KAgBa₂Sb₂ (P6̄m2, No. 187)
functional: SevenNet-l3i5 (machine-learned potential)
lowest optical phonon at the zone centre (negative if imaginary): -33.25 cm⁻¹

V₂PdCu (P4/mmm, No. 123)
functional: PET-OMat-S (machine-learned potential)
lowest optical phonon at the zone centre (negative if imaginary): 126.0 cm⁻¹